Calculated properties

r2SCAN + spin-orbit coupling predicts that AgBi2Se3Cl (P2_1/m) (remark: The undoped crystal's own electrons and holes change the coefficient by 10 μV/K or more up to 10¹⁸ per cm³ at 600 K and up to 10¹⁹ at 900 K, and the second set's often at heavier doping and lower temperature too. Those values hang on the gap, and on giving electrons and holes the same relaxation time. r2SCAN usually makes a gap too narrow. HSE06 gives these bands a gap of 0.81 eV) has a Seebeck coeff. (intrinsic, 3rd most conductive direction, 300 K) of 256 μV K⁻¹, a Seebeck coeff. (intrinsic, 3rd most conductive direction, 600 K) of 202 μV K⁻¹ and a Seebeck coeff. (intrinsic, 3rd most conductive direction, 900 K) of 206 μV K⁻¹. r2SCAN+U gives CaCrP2O7 (P-1) (300 K) a cubic force at classical thermal amplitudes (% of harmonic) of 13, a four-phonon share of heat-carrying phonon scattering in per cent of 13 and a percentage of κ_lat carried by phonon coherences of 14. r²SCAN predicts that Y4Rh9Ge5 (R-3m) has a resistivity temperature coefficient α at 300 K of 0.35 % per K, a volume resistivity at 77 K of 9.1 micro-ohm cm, a resistivity of a 8 nm nanowire along the most favorable of the three axes at 300 K of 30 micro-ohm cm, an electronic mean free path λ at T = 300 K weighted by contribution to the current of 4.1 nm, a transport relaxation time τ_tr (Drude model, 300 K) of 8.5 fs and a κ_e (Wiedemann–Franz, 300 K) of 15 W m-1 K-1. r2SCAN+rVV10 predicts that AgAl5Te8 (P-42m) (600 K) has a phonon frequency below which 50% of the heat is carried of 32 cm⁻¹ and a phonon frequency below which 90% of the heat is carried of 80 cm⁻¹. r2SCAN + spin-orbit coupling gives layered LiRhO2 (R-3m) a Seebeck coefficient S of the undoped material at 900 K of -735 μV K⁻¹. r2SCAN+U gives CoHfF6 (R-3) a Co root mean square displacement (1D RMSD) at 0 K of 0.042 Å, a Hf root mean square displacement (1D RMSD) at 0 K of 0.032 Å and a F root mean square displacement (1D RMSD) at 0 K of 0.069 Å. r2SCAN + spin-orbit coupling predicts that PtO (P42/mmc) (remark: The undoped crystal's own electrons and holes change the coefficient by 10 μV/K or more up to 10²⁰ per cm³ at 300 K, up to 10²¹ at 600 K and up to 10²¹ at 900 K, and the second set's often at heavier doping and lower temperature too. Those values hang on the overlap, and on giving electrons and holes the same relaxation time. r2SCAN can close a real gap) has a S_undoped(300 K) with DOS scattering of 2 μV K⁻¹, a S_undoped(600 K) with DOS scattering of 16 μV K⁻¹ and a S_undoped(900 K) with DOS scattering of 17 μV K⁻¹. r²SCAN gives Mn2Ga (I4/mmm) a mean atomic volume of 14.5 Å3/atom. r2SCAN + spin-orbit coupling predicts that electrons in BaZnF4 (Cmc21) has a Seebeck coefficient α for a doping density of 1e+18/cm³ at 900 K of -555 μV K⁻¹, a Seebeck coefficient α for a doping density of 1e+19/cm³ at 900 K of -358 μV K⁻¹ and a Seebeck coefficient α for a doping density of 1e+20/cm³ at 900 K of -173 μV K⁻¹. r²SCAN predicts that rhombohedral europium oxide fluoride (300 K) has a phonon frequency below which 50% of the heat is carried of 63 cm⁻¹ and a phonon frequency below which 90% of the heat is carried of 172 cm⁻¹. r2SCAN+rVV10 gives BaSrMgP2 (Cmc2_1) (300 K) a median free path ℓ of the phonons that carry heat of 44 nm, a median phonon group velocity (heat-carrying modes) of 2.3 km/s and a median heat-carrier lifetime of 19 ps. r2SCAN+rVV10 gives In2TeSe (P-6m2) (600 K) a median heat-carrier speed in the least thermally conductive direction of 1.0 km/s and a median heat-carrier lifetime in the least thermally conductive direction of 36 ps.